Simulation summary

GaAl5O9 in C2/m was studied in r²SCAN, where its density equals 4.05 g/cm^3, its ΔE vs. competing phases equals 16 meV atom⁻¹ and its cohesion energy equals 6.18 eV per atom.

Within r²SCAN+rVV10, MgIn₄Te₄ in R3̄m, No. 166 is found to have a density of 6.10 g/cm^3, a ΔE vs. competing phases of 57 meV atom⁻¹, a cohesion energy of 2.96 eV per atom and a density of states at the Fermi level of 0.26 per eV per atom.

CsZr₁₄Ga₄Si₈Sb₂ in Immm, No. 71 was studied in r²SCAN, where its G-modulus equals 63 GPa and its modulus of elasticity equals 156 GPa.

Within r²SCAN, ThFeSn in F4̄3m, No. 216 is found to have a magnetic moment per atom of 0.0 μ_B/atom.

Within r²SCAN, Mn₃Fe₃Si₂P in P6̄2m, No. 189 is found to have a computed bandgap of 0.0 eV.

Within the study of doping limits (r²SCAN+rVV10, against HSE06's band edges), NaMg2GaTe4 in I-4 is found to have an n-type Fermi-level limit below E_C of 0.72 eV, an E_pin(p-type) − E_VBM of 1.15 eV and a lesser of the p-type doping limit above E_V and the n-type doping limit below E_C of 0.72 eV.

Y₇As₃Se₆ in P3̄1m, No. 162 was studied in r²SCANh, where its magnetic moment per atom equals 0.0 μ_B/atom.

InWO₄ in P2/c, No. 13 was studied in r²SCAN+U, where its magnetic moment per atom equals 0.0 μ_B/atom.

Within r²SCAN, NbMoNi₃Si in R3m, No. 160 is found to have a maximum local moment m_max of 0.41 μB, a magnetic polarization J of 0.25 T, a magnitude of the spin polarization at the Fermi level of 16 % and an energetic preference for ferromagnetism over the lowest-lying alternative ordering of 5 meV per magnetic atom.

Within HSEsol, Na₈Mg₉Al₆SiP₁₆ in P1, No. 1 is found to have a computed bandgap of 2.4 eV.

The (110) surface of Li2NiHfO4 in P4122 was studied in r²SCAN+U, where its E_surf equals 1.0 J/m2.

Within r²SCAN, Cd2GeS4 in I-4 is found to have a density of 4.22 g/cm^3, a ΔE vs. competing phases of 13 meV atom⁻¹ and a cohesion energy of 3.16 eV per atom.

CsBa2AgHg2Te2Se2F2 in Cm was studied in r²SCAN, where its magnetic moment per atom equals 0.0 μ_B/atom.

KLiCa2Mn2V4(PO4)6 in P1 was studied in r²SCAN+U, where its density equals 3.59 g/cm^3 and its ΔE vs. competing phases equals 25 meV atom⁻¹.

Zr₆Pb₃C₄ in P6̄m2, No. 187 was studied in r²SCAN, where its average volume per atom equals 18 Å³/atom.

MnAl₂B in Pmmm, No. 47 was studied in r²SCAN, where its bulk modulus equals 94 GPa.

Ti₄CuAu₃(111) in P4mm, No. 99 was studied in PBEsol, where its E_surf equals 1.9 J/m2.

WSi₂O₆ in C2/c, No. 15 (start: HSE06) was studied in DFT (HSE06), where its E_g (HSE06 starting point for G₀W₀) equals 1.96 eV.

Within r²SCAN+U, Mg₁₂FeO₁₃ in R3̄, No. 148 (remark: the magnetic order is undecided) is found to have a maximum local moment m_max of 3.44 μB, a magnetic polarization J of 0.19 T and an energetic preference for ferromagnetism over the lowest-lying alternative ordering of -1 meV per magnetic atom.

Within r²SCAN+rVV10, Rh₂IrS₄ in C2/m, No. 12 is found to have a G-modulus of 86 GPa and a modulus of elasticity of 222 GPa.

CdBrCl in Pnma was studied in r²SCAN+rVV10, averaged at 300 K, where its mean hole effective mass m_h* equals 2.28 m_e.

Within HSE06, RuOsP₄ in P2/m, No. 10 is found to have a computed smallest direct gap of 1.82 eV and a computed electronic band gap E_g with SOC included of 1.19 eV.

Within r²SCAN+rVV10, ordered WTe₀.₅Se₁.₅ in Pm, No. 6 is found to have a density of 9.03 g/cm^3, a ΔE vs. competing phases of 34 meV atom⁻¹, a cohesion energy of 5.00 eV per atom and a density of states at the Fermi level of 0.12 per eV per atom.

Bi₃Ni₂CoO₈ in Pmc2₁, No. 26 was studied in HSE06, where its ΔH_f equals -1.2 eV per atom.